Calculated properties

* bare Al(111) slab, surface Al atom (bonded to 7 Al, and to F of the adsorbate; 0.3 Å above the adsorbate-free surface's top heavy atom) beside intact adsorbed WF6, areal coverage of 0.91 per square nanometer: r²SCAN+rVV10 (remark: partly dissociated, with a bond stretched by over 18%; at best metastable, as a reacted form is lower) shortest bond length Al-Al 2.79 Å, longest bond length Al-Al 2.98 Å, bond length Al-F (to the adsorbate) 1.81 Å